Computed values

formula, space group, functional, effective mass of electrons [m0]
Ba4CaU3O12, C2/m, r²SCAN+U, 4.20